Computed values

When Cr2WNbN2 in P4/nmm, no. 129 (ε_biax = +1.5% in the (100) plane) is calculated with DFT-PBE, the lattice parameter c is 14.89 Å, the calculated density is 10.10 g/cm³, the mean distance to the closest neighbouring atom is 2.081 Å, the d_min(N–first shell) is 1.996 Å, the largest N–ligand distance in the first coordination shell is 2.350 Å and the strain perpendicular to the (100) plane is -1.095 %.
We ran r2SCAN+rVV10 on In3Se2S in Cm, no. 8 (remark: doubtful: it includes the strain energy of another functional's geometry) and found that its formation energy from the elements is -0.67 eV/atom.
We ran DFT (r2SCAN) on CoNi2B3 in C2/m (at 1.5 GPa) and found that its density of states within about 0.4 eV of the Fermi energy is 0.339 states/eV per atom.
We ran DFT-PBEsol on Co8W2NbTi in P3m1, no. 156 (+2.25% equibiaxial strain in (11-20), other strain components zero) and found that its mean distance to the closest neighbouring atom is 2.450 Å, its d_min(Ti–first shell) is 2.716 Å and its largest Ti–ligand distance in the first coordination shell is 2.933 Å.
We ran DFT (LDA) on TiVGe2Si2 in C2 (+3.6% shear strain between [010] and [100]) and found that its density of states within about 0.2 eV of the Fermi energy is 0.362 states/eV per atom.
We ran DFT-PBEsol on cubic SnK2Br6 in Fm-3m, no. 225 (ε_biax = +1.5% in the (001) plane) and found that its calculated minimum direct band gap is 1.037 eV.
We ran DFT-PBE on tetragonal TiBaO3 in P4mm, no. 99 and found that its unit cell dimension a is 3.991 Å, its lattice parameter c is 4.219 Å, its calculated density is 5.762 g/cm³, its mean distance to the closest neighbouring atom is 2.090 Å, its d_min(Ba–first shell) is 2.813 Å and its largest Ba–ligand distance in the first coordination shell is 2.997 Å. In experiments on it, a = 3.992 Å (perovskite) and the density is 6012 kg/m³.
We ran DFT (r2SCAN) on alpha-Mg (ε_biax = +1.5% in the (10-10) plane) and found that its density of states within about 0.2 eV of the Fermi energy is 0.371 states/eV per atom, its energy relative to the unstrained structure is 2.191 meV/atom and its average in-plane stress (tensile positive) is 1.072 GPa.